First-principles data

clean Ru(0001) vs. amorphous Ta2O5 with 4.7 OH/nm², initial uptake of tricarbonyl(trimethylenemethane)ruthenium after the inhibitor aniline (100 Pa; a full layer wherever it stays), precursor pressure at the surface 10 Pa / transition-state theory on optB88-vdW//r2SCAN+rVV10 (no better than guessing on published processes) (remark: r2SCAN+rVV10 missed its lab check on sticking probabilities; first steps on ideal surfaces, not a film's selectivity; one patch of a glass that a learned potential made; the limits are for a further step that takes 1 s or no time; the slab has a lower form; this approach missed its lab check on selectivity; uptake on Ru(0001) may be too high; uptake on Ta2O5 may be too low) / lower bound on the orders of magnitude by which uptake is faster on Ru(0001) than on Ta2O5 at 150 °C 5.2 / upper bound for the uptake rate on Ru(0001) relative to that on Ta2O5, as log10, at 150 °C 7.1